Computed values

[hybrid DFT (HSE06)] zinc indium selenide (ZnIn2Se4) (space group I-4), (001) surface plane, half a plane of In termination above 2 Se, from the bulk band edges: CBM depth below vacuum = 4.11 eV
[DFT (r2SCAN)] Mg2PtSi (space group P6_3/mmc), (10-11) surface plane, Mg termination above MgSi: tensile surface stress τ averaged over in-plane directions = 2.0 N/m
[hybrid DFT (HSE06)] ZnScInS4 (space group Imma), (011) surface plane, half a plane of In termination above Zn, from the bulk band edges: CBM depth below vacuum = 3.42 eV
[r²SCAN with HSE06 band edges] Cu2TiSe3 (space group C2/m), Ti-on-Cu antisite defect (Ti_Cu), 4i site, fractional coordinates 0.04, 0, 0.16, growth regime where this defect forms most readily (remark: further charges may be stable): defect formation enthalpy with the Fermi energy at midgap = 1.04 eV
[r²SCAN with HSE06 band edges] rutile hafnium dioxide, Sc substituting for Hf (Sc_Hf) (remark: further charges may be stable): acceptor ionization energy (0/−) = 0.60 eV, acceptor level (0/−) below Ec = 5.04 eV
[r²SCAN+rVV10] HgZnTe2 (space group I-42d), (102) surface plane, Te termination above Hg2Zn2Te2, from the bulk band edges: ionization potential (IP) = 5.21 eV
[hybrid DFT (HSE06)] CaZr0.625V0.375O3 (space group Pnma), random alloy: calculated E_gap = 2.77 eV
[hybrid DFT (HSE06)] C6H8Ag2N4O6S (space group P-1), (1-11) surface, ending in Ag (out of AgC2HSO) over HN (out of HNO), O, CN, O (out of HNO), C2HSO (out of AgC2HSO) and 2 H, from the bulk band edges: ionization potential (IP) = 6.48 eV
[DFT (r2SCAN)] Ba-122 (BaFe2As2) (space group I4/mmm), (103) surface plane, Fe termination above As: Fe magnetic moment (topmost sites, within atomic spheres) = 2.95 Bohr magnetons
[DFT (r2SCAN)] omeiite (OsAs2), (110) surface plane, As termination above As and 2 Os: tensile surface stress τ averaged over in-plane directions = 2.9 N/m
[r²SCAN+U] MgMn(CO3)2 (space group R-3), (01-12) surface plane, half a plane of O termination above half a plane of C2O2, half a plane of O and MgMn, from the bulk band edges: CBM depth below vacuum = 2.68 eV
[r²SCAN with HSE06 band edges] Mg6ZrO8 (space group Fm-3m), Zr-on-Mg antisite defect (Zr_Mg) (remark: The perfect crystal gains by a distortion that a defect or a carrier set off in another calculation, so it is probably unstable at 0 K, and these numbers are for the undistorted form): number of unpaired electrons in the +2 charge state = 0.00, number of unpaired electrons in the +1 charge state = 1, number of unpaired electrons in the -1 charge state = 1, number of unpaired electrons in the -2 charge state = 0.00
[r²SCAN with HSE06 band edges] CdGa4As4Se (space group R3m), interstitial H (H_i), at the defect's most favorable μ limit: formation energy at the VBM for charge state +1 = 1.12 eV, formation energy at the VBM for charge state -1 = 2.84 eV
[DFT (r2SCAN)] HfNb3O6 (space group R-3), (21-34) surface, ending in Hf0.5Nb0.5O2 (out of HfNb3O6) over Hf0.5Nb2.5O4 (out of HfNb3O6) and HfNb3O6, from the bulk band edges: CBM depth below vacuum = 2.34 eV
[r²SCAN+rVV10] Ta0.75W0.25S2 (space group R3m), random alloy: ΔE_mix = 1.7 meV atom⁻¹, regular-solution interaction parameter = 0.027 eV per shared site, total spin moment per atom = 0.05 μB/atom, mass per unit volume = 7.11 g cm⁻³, volume in excess of the Vegard's law prediction = -0.7 %
[r²SCAN with HSE06 band edges] Bi4V2O11 (space group Cm), F substituting for O (F_O), Wyckoff 4b, (x, y, z) = (0.32, 0.25, 0.71) (remark: further charges may be stable; The perfect crystal gains by a distortion that a defect or a carrier set off in another calculation, so it is probably unstable at 0 K, and these numbers are for the undistorted form): E_ZPL (hole capture, initial charge 0) = 2.70 eV, lattice relaxation energy for hole capture by the 0 charge state = 1.02 eV, avg. phonon energy (h⁺ capture at q = 0) = 63 meV, crossing-point barrier for nonradiative multiphonon hole capture by the center in charge state 0 = 0.69 eV, PL peak position for radiative hole capture by the 0 charge state = 1.68 eV, emission bandwidth at 300 K for hole capture by a center of charge 0 = 0.65 eV